Computed values

Pd2AsTe(1 0 0) (P2_1/c), 8.1 Å film
functional: HSE12s
calculated VBM–CBM gap: 0.00 eV

Zr2Sn (P63/mmc)
functional: r2SCAN meta-GGA
calculated VBM–CBM gap: 0.00 eV

LaCuO3 (Ama2), (010) surface, 19.0 Å film
functional: r2SCAN meta-GGA
calculated VBM–CBM gap: 0.82 eV

Pt3TiS3Te5 (Cm)
functional: HSE06+D3(BJ)
calculated VBM–CBM gap: 0.00 eV

Ga2InTe2Se (Cm)
functional: HSE06+D3
calculated VBM–CBM gap: 1.62 eV

Pt4HfS4Se6 (Cm), 2D sheet, 2 layers
functional: rVV10
calculated VBM–CBM gap: 0.31 eV

Mn2GeSe4(1 0 1) (I-42m), 5.1 Å film
functional: r2SCAN meta-GGA
remark: not the ground state
calculated VBM–CBM gap: 1.15 eV

RhW2Ti3 (P4/mmm)
functional: MS2
calculated VBM–CBM gap: 0.00 eV

TiErGe(1 0 0) (P4/nmm), 4.0 Å film
functional: PBEsol+DMFT
remark: 4f levels left out
calculated VBM–CBM gap: 0.00 eV

RhMoZr6(1 0 0) (I4/mmm), 11.6 Å film
functional: HISS
calculated VBM–CBM gap: 0.00 eV

Hf2Ag5Au3 (Amm2)
functional: DFT-LDA
calculated VBM–CBM gap: 0.00 eV

Co3Fe4(0001) (R-3m), 11.3 Å film
functional: BEEF-vdW
calculated VBM–CBM gap: 0.00 eV

NiBa2N2(0 0 1) (I4/mmm), 18.9 Å film
functional: N12-SX
calculated VBM–CBM gap: 0.83 eV

ZrHfSr2O6 (P4/m)
functional: DD-r2SCANH
calculated VBM–CBM gap: 5.92 eV

ZnNiIrSr, (11-20) thin film, about 8 Å thick, with Pt for the outermost Ir
functional: PBEsol+DMFT
calculated VBM–CBM gap: 0.00 eV

In3Pd2Ca2 (C2/m)
functional: HSE06 hybrid DFT
calculated VBM–CBM gap: 0.00 eV

In6Zr5Y (Immm)
functional: r2SCAN meta-GGA
calculated VBM–CBM gap: 0.00 eV

Ge2HfTiO6(11-20) (R3m), 11.2 Å film
functional: r2SCAN meta-GGA
calculated VBM–CBM gap: 1.79 eV

Zn4Ru(1 1 0) (I4/m), 13.2 Å film
functional: HISS
calculated VBM–CBM gap: 0.00 eV

Au2Nb(11-20) (P6/mmm), 11.6 Å film
functional: rev-vdW-DF2
calculated VBM–CBM gap: 0.00 eV

C40 TaGe2 (P6422)
functional: AM05
calculated VBM–CBM gap: 0.00 eV
measured: band gap 0 eV (C40, a metal, no gap)

NbSe2Cl2 (P-1)
functional: HSE06+D3
calculated VBM–CBM gap: 1.98 eV

Sc2Sb2Se3S3 (Pm)
functional: r2SCAN+rVV10
calculated VBM–CBM gap: 0.81 eV

Au6PdMg2(0 1 0) (C2/m), 7.9 Å film
functional: HSE06 hybrid DFT
calculated VBM–CBM gap: 0.00 eV